Simulation summary

Within DFT-HSE06, rhombohedral MnNa3H6 (R-3) (-1.2% biaxial strain in the (11-20) plane) is found to have a largest single-site spin moment (m_max) of 1.727 Bohr magnetons, an E_strain of 0.410 meV per atom and a mean biaxial stress (tension positive) of -0.831 GPa.

rhombohedral AlBiSbInO6 (R3) (at 2 GPa) was studied in PET-OMat-S (machine-learned potential), where its atomic volume equals 13.0 Å3/atom.

Within DFT-PBEsol, monoclinic PdNiCo2Zr2 (C2/m) is found to have a ΘD (elastic) of 431.1 K.

Within DFT-r2SCAN, rhombohedral SnGe4Se4Te (R3m) (-0.75% biaxial strain in the (0001) plane) (remark: without LO-TO splitting) is found to have a highest Γ-point phonon frequency of 208 cm^-1.

Within BEEF-vdW, tetragonal Ga8AuCuAg2 (I4/mmm) is found to have an E_f of -0.03 eV atom⁻¹.

tetragonal Ga2CuV (P4/mmm) was studied in DFT-HSE06, where its E_f equals -0.24 eV atom⁻¹.

Within DFT-r2SCAN, cubic CdSr2H6 (Fm-3m) is found to have an ε(0) of 27.6.

Within optB88-vdW, Ag2AsPN4 (I-4) is found to have a bulk modulus B of 144 GPa.

Sc2IrCu (Fm-3m) was studied in LAK, where its E_f equals -0.78 eV atom⁻¹.

Within DD-RSH-CAM, rhombohedral TlCsO2 (R3m) is found to have a calculated Eg (direct) of 2.862 eV.

Within DFT-PBEsol, monoclinic Nb2Ta2CN (Pm) (on the lattice of Ta2V2CN) is found to have an electron-phonon coupling constant λ of 0.350 and a mean free path le of conduction electrons at 300 K of 9.991 nm.

tetragonal InAuPd2 (P4/mmm) was studied in SCAN+rVV10, where its electronic density of states near the Fermi level (within about 0.2 eV) equals 0.167 states/eV per atom and its mean Fermi velocity ⟨vF⟩ equals 6.548 10⁵ m/s.

Within DFT-HSE06, orthorhombic NbCaO3 (Imma) (remark: doubtful: it includes the strain energy of another functional's geometry) is found to have an E_f of -2.83 eV atom⁻¹.

Within evGW0@r2SCAN, orthorhombic HfGeO4 (Cmmm) is found to have a calculated electronic band gap of 3.90 eV.

Within DFT-HSE06, monoclinic AgNi4Sb (C2/m) is found to have an E_f of 0.08 eV atom⁻¹.

Within DFT-PBEsol, orthorhombic Al2ScN3 (Immm) is found to have a lowest optical-branch frequency at the BZ center (negative for an imaginary mode) of 237.2 cm^-1, a κl,avg (300 K) of 16.61 W/(m K) and a directionally averaged lattice thermal conductivity at 300 K without isotope scattering of 16.62 W/(m K).

Within DFT-HSE06, tetragonal Ga2ZnZr (P4/mmm) is found to have a ΘD (elastic) of 406.6 K.

ZnIn2S2Te2 (P1) was studied in DFT-r2SCAN, where its ε∞ (isotropic average) equals 7.149 and its direction-averaged n(0) equals 2.674.

tetragonal PbSi4C5 (I-4m2) was studied in GFN1-xTB (tight binding), where its lowest optical-branch frequency at the BZ center (negative for an imaginary mode) equals 107.5 cm^-1.

CsRb2KF4 (Imm2) was studied in DFT-r2SCAN, where its me* equals 0.58 m₀.

orthorhombic Hg3CdTe4 (Amm2) was studied in DFT-HSE06, where its calculated electronic band gap equals 0.25 eV.

Within mBEEF, Rb2Li2PtO4 (C2/m) (remark: doubtful: the cell isn't fully relaxed) is found to have an atomic volume of 13.2 Å3/atom.

hexagonal In3RhSc3Si2 (P-62m) was studied in DFT-PBEsol, where its E_f equals -0.63 eV atom⁻¹.

monoclinic SnPd5 (C2/m) (+3% biaxial strain in the (010) plane) was studied in DFT-PBEsol (remark: without LO-TO splitting), where its highest Γ-point phonon frequency equals 206 cm^-1.